Simulation summary

bond scission of adsorbed CH3C(O)O that gives CH2C(O)O* and H* on rhodium (100) by RPBE//rev-vdW-DF2 => reaction barrier measured from the adsorbed reactant 1.11 eV